DFT results

- W4Ta3Mo9 (Pm-3m): r²SCAN (remark: doubtful) index of refraction at 589 nm 3.551
- La3Pt4Ge2 (C2/m), (010) surface, 4.3 Å film: r²SCAN (remark: doubtful: it includes the strain energy of another functional's geometry) γ_surf 1.1 J m⁻²